With the Bethe-Salpeter equation (on r²SCAN's bands), we obtain for CsCuO in Cmcm a binding energy of the lowest singlet exciton by the Bethe-Salpeter equation of 0.506 eV, a height of the first bright exciton above the lowest singlet of 0.000 meV, a separation of the lowest singlet from the first that isn't dark of 0.000 meV, a total oscillator strength of the first bright exciton of 1.42 per nm³, a best-polarised oscillator strength of the first bright exciton of 4.3 per nm³ and a height of the lowest singlet exciton above the lowest triplet of 45.0 meV. Calculations on rhombohedral GaGeSiP in R3m with HSE06 yield a calculated least direct gap of 1.70 eV.